Simulation summary

[mBEEF] monoclinic La6SSb3Se2 (#12): formation energy from the elements = -1.77 eV/atom
[PBEsol+D3(BJ)] Sr2CaZn (P4mm) (remark: doubtful: it includes the strain energy of another functional's geometry): formation energy from the elements = -0.04 eV/atom
[PET-OMat-S+D3(BJ) (machine-learned potential)] monoclinic Mo2S2Se4W (#8): formation energy from the elements = -0.76 eV/atom
[HSE06 hybrid DFT] tetragonal ordered Zn0.8Cd0.2S0.6Se0.4 (#107): formation energy from the elements = -0.62 eV/atom